Computed values

With GGA-PBEsol, we obtain for ordered MgTe0.25S0.25Se0.5 (P2/m) a m$_e$* of 0.26 mₑ. With DFT-LDA, we obtain for a two-dimensional crystal of rhombohedral B$_2$O$_3$ (R$\bar{3}$c, #167) (2 layers) a m$_e$* of 0.56 mₑ. Calculations on monoclinic Ga$_2$Al$_3$P$_2$As$_3$ (Cm, #8) with GGA-PBEsol (remark: doubtful) yield a m$_e$* of 0.33 mₑ. Calculations on monoclinic aluminum tantalum niobium oxide (Al$_2$TaNbO$_8$) (P2, #3) with GGA-PBE yield a m$_e$* of 2.52 mₑ.